Compound & Case & Theory & Remark & Quadrupole coupling C_Q of ¹⁷O [MHz] \\
\hline
underdense amorphous InGaZnO₄ of density 5.24 g/cm³ & O atom (bonded to 3 In and 1 Zn at 1.93 to 2.45 Å), defect-free quenched configuration #1 & LAK on r2SCAN geometries & such values missed their lab check; a learned potential made the glass & 3.50 \\